Relaxed structures from a DFT study of these cases:
- bis(ethylcyclopentadienyl)ruthenium adsorbed on Mo(110), with half a layer of O in threefold hollows (2×1)
- the reaction Ru(EtCp)2 → C14H17Ru* + H* (by C-H scission, with the H going to the surface's O; Ru(EtCp)2 = bis(ethylcyclopentadienyl)ruthenium) on Mo(110), with half a layer of O in threefold hollows (2×1)
- the reaction Ru(EtCp)2 → Ru(EtCp)* + EtCp* (Ru(EtCp)2 = bis(ethylcyclopentadienyl)ruthenium) on Mo(110), with half a layer of O in threefold hollows (2×1)
- the reaction Ru(EtCp)2 → C14H17Ru* + H* (by C-H scission, on the surface's metal atoms; Ru(EtCp)2 = bis(ethylcyclopentadienyl)ruthenium) on Mo(110), with half a layer of O in threefold hollows (2×1)

They can include metastable forms and reference structures, such as a clean host or a free molecule. Learned potentials proposed many of the starting structures, and made any amorphous part.

A slab (C14H18Mo64O8Ru), relaxed in r2SCAN+rVV10 with the first 32 atoms held:
105
Lattice="10.8912 0 0 -3.6304 10.2683 0 0 0 30" pbc="T T F"
Mo 0.908 1.284 6
Mo 3.63 1.284 6
Mo 6.353 1.284 6
Mo 9.076 1.284 6
Mo 0 3.851 6
Mo 2.723 3.851 6
Mo 5.446 3.851 6
Mo 8.168 3.851 6
Mo -0.908 6.418 6
Mo 1.815 6.418 6
Mo 4.538 6.418 6
Mo 7.261 6.418 6
Mo -1.815 8.985 6
Mo 0.908 8.985 6
Mo 3.63 8.985 6
Mo 6.353 8.985 6
Mo 0 0 8.223
Mo 2.723 0 8.223
Mo 5.446 0 8.223
Mo 8.168 0 8.223
Mo -0.908 2.567 8.223
Mo 1.815 2.567 8.223
Mo 4.538 2.567 8.223
Mo 7.261 2.567 8.223
Mo -1.815 5.134 8.223
Mo 0.908 5.134 8.223
Mo 3.63 5.134 8.223
Mo 6.353 5.134 8.223
Mo -2.723 7.701 8.223
Mo 0 7.701 8.223
Mo 2.723 7.701 8.223
Mo 5.446 7.701 8.223
Mo 3.613 1.304 10.424
Mo 9.057 1.298 10.429
Mo 2.702 3.866 10.428
Mo 8.149 3.862 10.43
Mo 1.795 6.429 10.425
Mo 7.245 6.437 10.441
Mo 0.891 8.999 10.424
Mo 6.341 8.996 10.438
Mo 0.901 1.292 10.483
Mo 6.347 1.291 10.484
Mo -0.009 3.858 10.487
Mo 5.444 3.86 10.484
Mo -0.919 6.431 10.487
Mo 4.534 6.426 10.483
Mo -1.822 8.991 10.488
Mo 3.626 8.991 10.481
Mo 5.341 0.084 12.624
Mo 10.779 0.082 12.624
Mo 4.427 2.65 12.629
Mo 9.874 2.644 12.64
Mo 3.509 5.205 12.625
Mo 8.965 5.204 12.62
Mo 2.601 7.781 12.626
Mo 1.832 2.541 12.697
Mo 7.278 2.535 12.699
Mo 0.922 5.101 12.701
Mo 6.365 5.101 12.694
Mo 0.026 7.669 12.682
Mo 5.449 7.669 12.693
Mo 8.041 7.762 12.694
Mo -0.882 10.25 12.676
Mo 4.554 10.239 12.694
O 1.319 0.915 13.812
O 6.75 0.912 13.819
O 0.39 3.476 13.823
O 5.842 3.478 13.818
O -0.513 6.046 13.818
O 4.916 6.04 13.799
O -1.342 8.648 13.804
O 4.019 8.609 13.807
H -2.248 6.844 15.238
H -2.976 9.469 15.345
C 7.683 7.23 15.554
C 7.305 8.627 15.634
H 4.708 10.225 15.639
H -0.497 8.762 16.108
C 6.641 6.47 16.181
H 6.609 5.394 16.272
C 6.038 8.714 16.302
H 0.829 9.866 16.499
C 5.281 9.981 16.542
C 5.636 7.378 16.624
H 9.632 0.527 16.676
C 0.15 9.115 16.912
H 4.72 7.1 17.12
H 0.76 8.274 17.249
Ru 7.537 7.825 17.632
H 3.542 9.176 17.557
H 2.421 0.323 17.702
C 4.322 9.921 17.723
H 7.459 0.616 17.867
C -0.673 9.704 18.052
H -0.756 6.732 18.344
H 4.852 9.66 18.641
C -1.666 8.757 18.656
C -1.554 7.331 18.755
H 0 10.049 18.847
C -2.889 9.126 19.307
H -3.264 10.135 19.402
C 8.199 6.831 19.455
H 7.995 5.794 19.675
C 7.369 7.942 19.797
H 6.431 7.894 20.328

A slab (C14H18Mo64O8Ru), relaxed in r2SCAN+rVV10 with the first 32 atoms held:
105
Lattice="10.8912 0 0 -3.6304 10.2683 0 0 0 30" pbc="T T F"
Mo 0.908 1.284 6
Mo 3.63 1.284 6
Mo 6.353 1.284 6
Mo 9.076 1.284 6
Mo 0 3.851 6
Mo 2.723 3.851 6
Mo 5.446 3.851 6
Mo 8.168 3.851 6
Mo -0.908 6.418 6
Mo 1.815 6.418 6
Mo 4.538 6.418 6
Mo 7.261 6.418 6
Mo -1.815 8.985 6
Mo 0.908 8.985 6
Mo 3.63 8.985 6
Mo 6.353 8.985 6
Mo 0 0 8.223
Mo 2.723 0 8.223
Mo 5.446 0 8.223
Mo 8.168 0 8.223
Mo -0.908 2.567 8.223
Mo 1.815 2.567 8.223
Mo 4.538 2.567 8.223
Mo 7.261 2.567 8.223
Mo -1.815 5.134 8.223
Mo 0.908 5.134 8.223
Mo 3.63 5.134 8.223
Mo 6.353 5.134 8.223
Mo -2.723 7.701 8.223
Mo 0 7.701 8.223
Mo 2.723 7.701 8.223
Mo 5.446 7.701 8.223
Mo 3.611 1.3 10.429
Mo 9.057 1.298 10.43
Mo 2.702 3.863 10.427
Mo 8.151 3.865 10.431
Mo 1.796 6.432 10.428
Mo 7.244 6.434 10.433
Mo 0.89 9 10.429
Mo 6.338 8.999 10.432
Mo 0.901 1.293 10.485
Mo 6.349 1.291 10.484
Mo -0.01 3.86 10.488
Mo 5.443 3.858 10.481
Mo -0.916 6.428 10.487
Mo 4.533 6.425 10.479
Mo -1.823 8.992 10.49
Mo 3.626 8.992 10.484
Mo 5.34 0.081 12.63
Mo 10.783 0.087 12.629
Mo 4.423 2.647 12.631
Mo 9.874 2.645 12.636
Mo 3.509 5.206 12.623
Mo 8.969 5.216 12.631
Mo 2.612 7.786 12.631
Mo 1.832 2.537 12.701
Mo 7.276 2.537 12.693
Mo 0.928 5.102 12.697
Mo 6.367 5.108 12.685
Mo 0.024 7.674 12.693
Mo 5.459 7.676 12.685
Mo 8.056 7.776 12.658
Mo -0.887 10.243 12.696
Mo 4.558 10.241 12.699
O 1.306 0.911 13.82
O 6.753 0.913 13.816
O 0.396 3.48 13.823
O 5.84 3.474 13.814
O 4.919 6.043 13.793
O -0.497 6.053 13.812
O -1.394 8.627 13.812
O 4.033 8.614 13.817
H 6.812 5.068 15.325
H 6.053 7.678 15.363
H 8.252 3.154 15.454
C 7.407 5.898 15.684
C 7 7.284 15.707
H -0.607 4.564 15.842
H 4.364 5.318 16.093
C 8.701 3.248 16.449
H 3.247 3.974 16.367
C 8.649 5.781 16.398
C 7.995 8.016 16.428
H 9.358 2.387 16.588
C -1.414 4.549 16.583
H -2.896 9.081 16.6
C -1.89 7.096 16.841
C 3.774 4.8 16.851
H 7.888 3.19 17.177
H 3.018 5.496 17.224
H -0.997 7.343 17.395
H 5.339 3.516 17.59
H -0.93 4.599 17.563
Ru 7.08 6.519 17.733
C 4.664 4.286 17.976
H 4.32 7.233 18.325
H 4.044 3.792 18.736
C 5.482 5.344 18.652
C 5.172 6.738 18.767
C 6.71 5.129 19.362
H 7.212 4.178 19.468
C 6.196 7.374 19.534
H 6.242 8.421 19.787
C 7.15 6.376 19.904
H 8.042 6.536 20.489

A slab (C14H18Mo64O8Ru), relaxed in r2SCAN+rVV10 with the first 32 atoms held:
105
Lattice="10.8912 0 0 -3.6304 10.2683 0 0 0 30" pbc="T T F"
Mo 0.908 1.284 6
Mo 3.63 1.284 6
Mo 6.353 1.284 6
Mo 9.076 1.284 6
Mo 0 3.851 6
Mo 2.723 3.851 6
Mo 5.446 3.851 6
Mo 8.168 3.851 6
Mo -0.908 6.418 6
Mo 1.815 6.418 6
Mo 4.538 6.418 6
Mo 7.261 6.418 6
Mo -1.815 8.985 6
Mo 0.908 8.985 6
Mo 3.63 8.985 6
Mo 6.353 8.985 6
Mo 0 0 8.223
Mo 2.723 0 8.223
Mo 5.446 0 8.223
Mo 8.168 0 8.223
Mo -0.908 2.567 8.223
Mo 1.815 2.567 8.223
Mo 4.538 2.567 8.223
Mo 7.261 2.567 8.223
Mo -1.815 5.134 8.223
Mo 0.908 5.134 8.223
Mo 3.63 5.134 8.223
Mo 6.353 5.134 8.223
Mo -2.723 7.701 8.223
Mo 0 7.701 8.223
Mo 2.723 7.701 8.223
Mo 5.446 7.701 8.223
Mo 3.613 1.296 10.428
Mo 9.053 1.298 10.425
Mo 2.706 3.869 10.437
Mo 8.149 3.864 10.426
Mo 1.802 6.429 10.442
Mo 7.244 6.432 10.426
Mo 0.891 9 10.429
Mo 6.336 9.005 10.425
Mo 0.904 1.292 10.481
Mo 6.346 1.292 10.485
Mo -0.006 3.858 10.48
Mo 5.433 3.864 10.487
Mo -0.909 6.424 10.482
Mo 4.532 6.425 10.49
Mo -1.82 8.992 10.483
Mo 3.623 8.992 10.484
Mo 5.338 0.079 12.636
Mo 10.783 0.086 12.628
Mo 4.427 2.644 12.624
Mo 9.863 2.64 12.621
Mo 8.958 5.217 12.63
Mo 2.613 7.788 12.634
Mo 8.063 7.784 12.624
Mo 1.823 2.531 12.683
Mo 7.274 2.536 12.699
Mo 0.924 5.112 12.7
Mo 6.378 5.103 12.688
Mo 3.517 5.196 12.684
Mo 0.015 7.674 12.695
Mo 5.472 7.682 12.682
Mo -0.887 10.239 12.698
Mo 4.557 10.247 12.695
O 1.31 0.911 13.815
O 6.746 0.912 13.82
O 0.378 3.452 13.804
O 5.84 3.48 13.817
O -0.521 6.052 13.816
O 4.981 6.078 13.802
O -1.416 8.615 13.816
O 4.046 8.625 13.808
H 1.182 5.063 15.15
C 2.173 5.378 15.449
H 3.316 3.435 15.594
C 3.266 4.498 15.79
C 2.505 6.688 15.941
H 1.885 7.57 15.861
H 6.306 4.92 16.027
H 0.903 2.656 16.25
C 4.274 5.268 16.452
C 3.797 6.615 16.534
H 0.337 1.087 16.816
C 5.618 4.771 16.869
H 5.562 3.689 17.017
H 4.333 7.448 16.961
C 0.435 2.138 17.088
H -0.571 2.546 17.208
Ru 2.416 5.29 17.614
H 6.328 6.519 17.949
C 6.176 5.45 18.113
H 2.234 1.818 18.232
H -0.398 4.769 18.155
C 1.258 2.294 18.362
H 7.139 5.02 18.391
C 0.56 4.807 18.652
C 1.476 3.712 18.79
H 5.49 5.336 18.955
H 0.765 1.759 19.184
C 1.137 5.966 19.252
H 0.689 6.946 19.299
C 2.623 4.214 19.488
H 3.494 3.632 19.752
C 2.418 5.6 19.767
H 3.106 6.254 20.28

A slab (C14H18Mo64O8Ru), relaxed in r2SCAN+rVV10 with the first 32 atoms held:
105
Lattice="10.8912 0 0 -3.6304 10.2683 0 0 0 30" pbc="T T F"
Mo 0.908 1.284 6
Mo 3.63 1.284 6
Mo 6.353 1.284 6
Mo 9.076 1.284 6
Mo 0 3.851 6
Mo 2.723 3.851 6
Mo 5.446 3.851 6
Mo 8.168 3.851 6
Mo -0.908 6.418 6
Mo 1.815 6.418 6
Mo 4.538 6.418 6
Mo 7.261 6.418 6
Mo -1.815 8.985 6
Mo 0.908 8.985 6
Mo 3.63 8.985 6
Mo 6.353 8.985 6
Mo 0 0 8.223
Mo 2.723 0 8.223
Mo 5.446 0 8.223
Mo 8.168 0 8.223
Mo -0.908 2.567 8.223
Mo 1.815 2.567 8.223
Mo 4.538 2.567 8.223
Mo 7.261 2.567 8.223
Mo -1.815 5.134 8.223
Mo 0.908 5.134 8.223
Mo 3.63 5.134 8.223
Mo 6.353 5.134 8.223
Mo -2.723 7.701 8.223
Mo 0 7.701 8.223
Mo 2.723 7.701 8.223
Mo 5.446 7.701 8.223
Mo 3.613 1.299 10.427
Mo 9.061 1.297 10.433
Mo 2.705 3.87 10.424
Mo 8.152 3.863 10.432
Mo 1.793 6.433 10.427
Mo 7.241 6.43 10.431
Mo 0.888 8.999 10.428
Mo 6.336 9 10.436
Mo 0.9 1.291 10.485
Mo 6.348 1.29 10.484
Mo -0.007 3.859 10.486
Mo 5.441 3.858 10.483
Mo -0.917 6.428 10.488
Mo 4.535 6.426 10.484
Mo -1.823 8.994 10.485
Mo 3.628 8.992 10.482
Mo 5.331 0.085 12.632
Mo 10.772 0.071 12.649
Mo 4.433 2.649 12.626
Mo 9.874 2.641 12.641
Mo 3.515 5.214 12.624
Mo 8.968 5.211 12.636
Mo 2.6 7.774 12.624
Mo 8.058 7.769 12.626
Mo 7.28 2.535 12.698
Mo 1.84 2.554 12.682
Mo 0.92 5.109 12.698
Mo 6.369 5.098 12.696
Mo 0.017 7.671 12.701
Mo 5.461 7.668 12.704
Mo -0.885 10.242 12.688
Mo 4.549 10.233 12.693
O 6.756 0.91 13.819
O 1.35 0.954 13.803
O 0.404 3.486 13.815
O 5.845 3.476 13.818
O -0.519 6.049 13.823
O 4.927 6.031 13.811
O -1.418 8.618 13.814
O 4.005 8.61 13.794
H 9.134 1.792 15.127
H -2.954 9.826 15.289
H 7.281 7.208 15.534
C 6.984 9.442 15.616
C 6.647 8.052 15.776
C 9.47 1.462 16.13
C 5.9 10.236 16.137
H -0.409 1.862 16.236
C 5.358 7.987 16.39
H -1.037 8.706 16.359
H 4.814 7.083 16.617
C 4.903 9.321 16.606
H 0.53 9.449 16.693
H 7.495 1.77 16.969
H 3.953 9.595 17.039
H 8.572 3.153 17.133
C 8.529 2.063 17.162
C -0.343 8.983 17.155
H -0.006 8.066 17.644
H 2.408 0.621 17.655
Ru 6.765 9.004 17.721
C -0.998 9.938 18.147
H 8.797 1.731 18.168
H -2.061 7.192 18.674
C -2.258 9.422 18.772
H -0.285 10.173 18.949
C -2.629 8.055 18.986
H 0.3 1.042 19.311
C -3.309 10.23 19.317
C 6.997 8.022 19.651
H 6.456 7.134 19.94
C 6.575 9.371 19.857
H 5.659 9.685 20.332

A slab (C14H18Mo64O8Ru), relaxed in r2SCAN+rVV10 with the first 32 atoms held:
105
Lattice="10.8912 0 0 -3.6304 10.2683 0 0 0 30" pbc="T T F"
Mo 0.908 1.284 6
Mo 3.63 1.284 6
Mo 6.353 1.284 6
Mo 9.076 1.284 6
Mo 0 3.851 6
Mo 2.723 3.851 6
Mo 5.446 3.851 6
Mo 8.168 3.851 6
Mo -0.908 6.418 6
Mo 1.815 6.418 6
Mo 4.538 6.418 6
Mo 7.261 6.418 6
Mo -1.815 8.985 6
Mo 0.908 8.985 6
Mo 3.63 8.985 6
Mo 6.353 8.985 6
Mo 0 0 8.223
Mo 2.723 0 8.223
Mo 5.446 0 8.223
Mo 8.168 0 8.223
Mo -0.908 2.567 8.223
Mo 1.815 2.567 8.223
Mo 4.538 2.567 8.223
Mo 7.261 2.567 8.223
Mo -1.815 5.134 8.223
Mo 0.908 5.134 8.223
Mo 3.63 5.134 8.223
Mo 6.353 5.134 8.223
Mo -2.723 7.701 8.223
Mo 0 7.701 8.223
Mo 2.723 7.701 8.223
Mo 5.446 7.701 8.223
Mo 3.61 1.299 10.429
Mo 9.058 1.298 10.43
Mo 2.704 3.865 10.431
Mo 8.15 3.867 10.43
Mo 1.796 6.431 10.429
Mo 7.243 6.432 10.432
Mo 0.888 9 10.429
Mo 6.336 8.998 10.43
Mo 0.901 1.291 10.486
Mo 6.349 1.292 10.482
Mo -0.005 3.858 10.485
Mo 5.44 3.859 10.486
Mo -0.912 6.426 10.487
Mo 4.533 6.425 10.484
Mo -1.821 8.993 10.486
Mo 3.627 8.992 10.479
Mo 5.33 0.084 12.622
Mo 10.782 0.076 12.635
Mo 4.427 2.648 12.634
Mo 9.874 2.652 12.628
Mo 3.523 5.217 12.634
Mo 8.968 5.215 12.634
Mo 2.612 7.776 12.623
Mo 8.06 7.783 12.637
Mo 1.835 2.537 12.701
Mo 7.279 2.542 12.693
Mo 0.928 5.105 12.7
Mo 6.373 5.105 12.702
Mo 0.018 7.671 12.699
Mo 5.466 7.67 12.696
Mo -0.89 10.239 12.699
Mo 4.554 10.236 12.689
O 1.3 0.915 13.814
O 6.757 0.918 13.802
O 0.404 3.482 13.815
O 5.842 3.48 13.817
O -0.511 6.048 13.816
O 4.936 6.048 13.82
O -1.414 8.618 13.817
O 4.024 8.607 13.801
H 1.872 9.363 15.186
H 9.044 0.299 15.309
H 9.369 2.701 15.564
H 5.514 1.772 15.838
H 3.103 0.998 15.863
H 7.636 2.459 15.864
H 5.713 7.964 15.987
H 3.263 2.719 16.242
C 8.561 2.856 16.287
C 1.884 9.296 16.266
C 5.459 10.17 16.316
H 8.447 3.934 16.413
C 3.497 1.71 16.594
H 2.248 7.114 16.606
C 5.627 8.796 16.671
C 5.006 1.528 16.775
C 2.087 8.1 17.016
C 5.354 0.129 17.166
Ru 3.709 9.493 17.428
C 8.987 0.683 17.51
H 2.96 1.542 17.53
H 5.381 2.228 17.529
C 8.894 2.175 17.608
H 9.853 2.559 17.978
C 5.629 8.718 18.097
H 8.149 2.439 18.364
C 2.061 8.454 18.4
C 1.836 9.864 18.49
C 5.455 10.04 18.611
H 5.73 7.816 18.682
H 2.196 7.778 19.232
H 5.398 0.17 19.403
H 9.036 0.045 19.655

A slab (C14H18Mo64O8Ru), relaxed in r2SCAN+rVV10 with the first 32 atoms held:
105
Lattice="10.8912 0 0 -3.6304 10.2683 0 0 0 30" pbc="T T F"
Mo 0.908 1.284 6
Mo 3.63 1.284 6
Mo 6.353 1.284 6
Mo 9.076 1.284 6
Mo 0 3.851 6
Mo 2.723 3.851 6
Mo 5.446 3.851 6
Mo 8.168 3.851 6
Mo -0.908 6.418 6
Mo 1.815 6.418 6
Mo 4.538 6.418 6
Mo 7.261 6.418 6
Mo -1.815 8.985 6
Mo 0.908 8.985 6
Mo 3.63 8.985 6
Mo 6.353 8.985 6
Mo 0 0 8.223
Mo 2.723 0 8.223
Mo 5.446 0 8.223
Mo 8.168 0 8.223
Mo -0.908 2.567 8.223
Mo 1.815 2.567 8.223
Mo 4.538 2.567 8.223
Mo 7.261 2.567 8.223
Mo -1.815 5.134 8.223
Mo 0.908 5.134 8.223
Mo 3.63 5.134 8.223
Mo 6.353 5.134 8.223
Mo -2.723 7.701 8.223
Mo 0 7.701 8.223
Mo 2.723 7.701 8.223
Mo 5.446 7.701 8.223
Mo 3.613 1.296 10.428
Mo 9.053 1.298 10.425
Mo 2.705 3.869 10.438
Mo 8.149 3.865 10.426
Mo 1.803 6.428 10.442
Mo 7.244 6.431 10.426
Mo 0.891 8.999 10.429
Mo 6.337 9.005 10.425
Mo 0.905 1.292 10.481
Mo 6.346 1.292 10.485
Mo -0.005 3.858 10.48
Mo 5.433 3.865 10.487
Mo -0.909 6.423 10.483
Mo 4.532 6.425 10.489
Mo -1.82 8.992 10.482
Mo 3.623 8.992 10.484
Mo 5.338 0.079 12.636
Mo 10.783 0.086 12.628
Mo 4.427 2.643 12.623
Mo 9.862 2.639 12.62
Mo 8.958 5.218 12.63
Mo 2.613 7.788 12.634
Mo 8.064 7.784 12.623
Mo 1.822 2.531 12.683
Mo 7.274 2.536 12.698
Mo 0.924 5.112 12.701
Mo 6.378 5.103 12.687
Mo 3.517 5.195 12.687
Mo 0.015 7.674 12.695
Mo 5.472 7.681 12.681
Mo -0.886 10.239 12.698
Mo 4.557 10.246 12.695
O 1.31 0.91 13.814
O 6.745 0.912 13.821
O 0.377 3.451 13.804
O 5.84 3.48 13.816
O -0.52 6.051 13.816
O 4.982 6.08 13.802
O -1.417 8.615 13.815
O 4.046 8.624 13.808
H 1.188 5.051 15.149
C 2.178 5.366 15.451
H 3.327 3.426 15.579
C 3.274 4.487 15.783
H 1.884 7.553 15.878
H 6.313 4.917 16.015
C 2.506 6.673 15.953
H 0.915 2.629 16.238
C 4.281 5.255 16.449
C 3.799 6.599 16.542
H 0.42 1.029 16.783
C 5.629 4.759 16.858
H 5.578 3.675 16.997
H 4.334 7.431 16.974
C 0.484 2.078 17.074
H -0.534 2.445 17.22
Ru 2.424 5.26 17.614
H 6.326 6.503 17.951
H -0.379 4.687 18.137
C 6.188 5.431 18.105
H 2.311 1.795 18.185
C 1.323 2.241 18.336
H 7.159 5.01 18.369
C 0.574 4.739 18.641
C 1.508 3.66 18.778
H 5.511 5.299 18.952
H 0.86 1.682 19.158
C 1.128 5.905 19.25
H 0.661 6.876 19.304
C 2.643 4.178 19.484
H 3.52 3.609 19.754
C 2.412 5.559 19.771
H 3.083 6.221 20.295

A slab (C14H18Mo64O8Ru), relaxed in r2SCAN+rVV10 with the first 32 atoms held:
105
Lattice="10.8912 0 0 -3.6304 10.2683 0 0 0 30" pbc="T T F"
Mo 0.908 1.284 6
Mo 3.63 1.284 6
Mo 6.353 1.284 6
Mo 9.076 1.284 6
Mo 0 3.851 6
Mo 2.723 3.851 6
Mo 5.446 3.851 6
Mo 8.168 3.851 6
Mo -0.908 6.418 6
Mo 1.815 6.418 6
Mo 4.538 6.418 6
Mo 7.261 6.418 6
Mo -1.815 8.985 6
Mo 0.908 8.985 6
Mo 3.63 8.985 6
Mo 6.353 8.985 6
Mo 0 0 8.223
Mo 2.723 0 8.223
Mo 5.446 0 8.223
Mo 8.168 0 8.223
Mo -0.908 2.567 8.223
Mo 1.815 2.567 8.223
Mo 4.538 2.567 8.223
Mo 7.261 2.567 8.223
Mo -1.815 5.134 8.223
Mo 0.908 5.134 8.223
Mo 3.63 5.134 8.223
Mo 6.353 5.134 8.223
Mo -2.723 7.701 8.223
Mo 0 7.701 8.223
Mo 2.723 7.701 8.223
Mo 5.446 7.701 8.223
Mo 3.622 1.305 10.419
Mo 9.057 1.3 10.414
Mo 2.68 3.838 10.394
Mo 8.141 3.874 10.44
Mo 1.81 6.422 10.443
Mo 4.552 6.443 10.448
Mo 0.896 8.995 10.418
Mo 6.357 9.001 10.443
Mo 0.899 1.283 10.478
Mo 6.347 1.296 10.481
Mo -0.034 3.864 10.478
Mo 5.447 3.864 10.48
Mo -0.928 6.431 10.505
Mo 7.245 6.443 10.463
Mo -1.805 8.995 10.482
Mo 3.637 9.005 10.464
Mo 5.367 0.063 12.628
Mo 10.794 0.076 12.613
Mo 4.422 2.638 12.618
Mo 9.869 2.649 12.607
Mo 3.511 5.131 12.558
Mo 2.601 7.837 12.646
Mo 1.82 2.52 12.683
Mo 7.269 2.553 12.692
Mo 6.303 5.103 12.733
Mo 8.953 5.212 12.67
Mo 0.03 7.683 12.672
Mo 5.454 7.669 12.732
Mo -0.88 10.24 12.655
Mo 4.562 10.251 12.668
Mo 0.973 5.078 12.759
Mo 8.028 7.712 12.794
O 1.315 0.887 13.805
O 6.758 0.921 13.806
O 0.363 3.427 13.828
O 5.826 3.444 13.834
O -0.475 6.014 13.783
O -1.259 8.693 13.84
O 4.105 8.685 13.83
O 4.753 6.028 13.851
Ru 2.698 6.05 14.698
C 8.198 6.842 15.12
H -1.632 6.99 15.185
C 7.244 7.913 15.194
H 7.526 8.959 15.243
H 9.12 4.208 15.332
H 3.053 2.834 15.495
H 0.344 7.645 15.484
C 7.568 5.658 15.627
H 7.563 3.531 15.786
C 6.065 7.372 15.773
H 0.305 4.962 15.884
C 1.144 7.045 15.887
H 5.155 7.927 15.941
C 8.244 4.369 15.97
C 6.27 6.013 16.022
H 1.391 2.724 16.064
C 1.116 5.629 16.122
H 2.721 8.575 16.307
C 2.431 2.751 16.392
H 5.534 5.307 16.379
C 2.386 7.551 16.369
C 2.331 5.266 16.795
H 2.66 1.801 16.878
C 3.101 6.456 16.918
C 2.704 3.922 17.33
C 8.691 4.348 17.438
H 4.088 6.503 17.351
H 3.76 3.938 17.614
H -1.524 5.178 17.65
H 9.208 3.414 17.668
H 7.831 4.439 18.103
H 2.142 3.773 18.261

A slab (C14H18Mo64O8Ru), relaxed in r2SCAN+rVV10 with the first 32 atoms held:
105
Lattice="10.8912 0 0 -3.6304 10.2683 0 0 0 30" pbc="T T F"
Mo 0.908 1.284 6
Mo 3.63 1.284 6
Mo 6.353 1.284 6
Mo 9.076 1.284 6
Mo 0 3.851 6
Mo 2.723 3.851 6
Mo 5.446 3.851 6
Mo 8.168 3.851 6
Mo -0.908 6.418 6
Mo 1.815 6.418 6
Mo 4.538 6.418 6
Mo 7.261 6.418 6
Mo -1.815 8.985 6
Mo 0.908 8.985 6
Mo 3.63 8.985 6
Mo 6.353 8.985 6
Mo 0 0 8.223
Mo 2.723 0 8.223
Mo 5.446 0 8.223
Mo 8.168 0 8.223
Mo -0.908 2.567 8.223
Mo 1.815 2.567 8.223
Mo 4.538 2.567 8.223
Mo 7.261 2.567 8.223
Mo -1.815 5.134 8.223
Mo 0.908 5.134 8.223
Mo 3.63 5.134 8.223
Mo 6.353 5.134 8.223
Mo -2.723 7.701 8.223
Mo 0 7.701 8.223
Mo 2.723 7.701 8.223
Mo 5.446 7.701 8.223
Mo 3.614 1.302 10.435
Mo 9.056 1.3 10.402
Mo 8.147 3.863 10.406
Mo 7.244 6.435 10.414
Mo 0.897 8.996 10.435
Mo 6.339 9.005 10.412
Mo 0.903 1.288 10.47
Mo 6.342 1.292 10.478
Mo -0.01 3.853 10.462
Mo 2.706 3.873 10.467
Mo 5.427 3.864 10.497
Mo -0.906 6.42 10.476
Mo 1.809 6.418 10.468
Mo 4.526 6.431 10.508
Mo -1.817 8.993 10.482
Mo 3.626 8.995 10.471
Mo 5.337 0.092 12.623
Mo 10.796 0.099 12.607
Mo 9.859 2.657 12.578
Mo 8.949 5.21 12.606
Mo 8.058 7.79 12.621
Mo 1.794 2.541 12.693
Mo 7.265 2.537 12.68
Mo 4.446 2.641 12.674
Mo 0.889 5.132 12.741
Mo 6.372 5.104 12.674
Mo -0.017 7.692 12.692
Mo 5.475 7.673 12.658
Mo 2.594 7.752 12.667
Mo -0.887 10.249 12.702
Mo 4.564 10.25 12.655
Mo 3.518 5.237 12.815
O 1.299 0.892 13.824
O 6.761 0.894 13.808
O 0.323 3.412 13.803
H 3.228 3.449 13.824
O 5.901 3.478 13.84
O -0.59 6.064 13.803
O -1.427 8.629 13.825
O 4.141 8.661 13.792
O 5.099 6.092 13.864
C 2.353 5.926 14.58
H 2.587 8.202 14.916
C 2.045 7.28 15.108
H 1.635 3.976 15.474
C 1.634 5.051 15.516
H 6.12 7.666 15.534
H 1.432 9.987 15.828
H 5.713 5.037 16.127
C 1.152 7.196 16.227
H 4.44 9.44 16.194
H 6.093 10.055 16.162
C 0.919 5.818 16.473
H -0.475 8.5 16.456
Ru 3.077 6.162 16.645
C 5.954 7.941 16.581
C 5.418 9.361 16.671
C 5.146 5.491 16.927
C 0.507 8.349 16.925
C 1.299 9.647 16.86
H 6.943 7.894 17.057
C 5.096 6.892 17.214
H 0.294 5.417 17.258
H 2.291 9.526 17.299
H 4.409 0.175 17.393
H 5.328 9.693 17.708
C 4.289 4.801 17.834
H 4.121 3.735 17.862
H 0.314 8.071 17.966
C 4.177 7.061 18.302
C 3.686 5.775 18.687
H 3.916 7.999 18.767
H 2.983 5.575 19.481
